Calculated properties

formula & case & functional & remark & initial-state O 1s binding-energy shift (relative to its element's mean in the defect-free film) [eV] & initial-state O 1s binding-energy shift (relative to the same atom without the defect) [eV] \\
\hline
a-InGaZnO (In:Ga:Zn = 1:1:2) & O atom (bonded to 1 In and 3 Zn; 2.19 Å from the defect) at an O vacancy (charge 0; the missing O was bonded to 2 In and 2 Zn; nearest metals Zn at 1.7 Å, In at 2.2 Å, In at 2.6 Å, Zn at 3.0 Å and Ga at 3.1 Å) & r²SCAN & not checked against measurements; a learned potential made the glass; with the core hole its sign may differ & 0.10 & 0.34 \\
amorphous Ga-Zn oxide (Ga:Zn = 1:2) & O atom (bonded to 1 Ga and 2 Zn; 2.65 Å from the defect) at interstitial H (charge -1; as H on metal; nearest metals Zn at 1.7 Å, Zn at 1.7 Å, Zn at 2.6 Å, Ga at 2.6 Å and Zn at 3.4 Å) & r²SCAN & not checked against measurements; a learned potential made the glass; usually not the lowest form at this charge; without the cell's charged background, about 0.2 eV higher per unit of positive charge; with the core hole its sign may differ & -0.57 & -0.05 \\
a-InGaZnO (In:Ga:Zn = 3:1:2) & O atom (bonded to 2 In, 1 Ga and 1 Zn; 3.05 Å from the defect) at an O vacancy (charge 0; the missing O was bonded to 1 In, 1 Ga and 2 Zn; nearest metals Ga at 1.7 Å, Zn at 1.8 Å, Zn at 1.9 Å, In at 2.6 Å and Ga at 3.3 Å) & r²SCAN & not checked against measurements; a learned potential made the glass; with the core hole its sign may differ & 0.27 & 0.06 \\
a-InGaZnO (In:Ga:Zn = 2:1:2) & O atom (bonded to 3 In and 1 Zn; 3.48 Å from the defect) at an O vacancy holding one H (charge +1; as H on metal; the missing O was bonded to 3 In; nearest metals In at 2.1 Å, In at 2.1 Å, In at 2.6 Å, In at 3.3 Å and Zn at 3.5 Å) & r²SCAN & not checked against measurements; a learned potential made the glass; without the cell's charged background, about 0.2 eV higher per unit of positive charge; with the core hole its sign may differ & -0.08 & 0.07 \\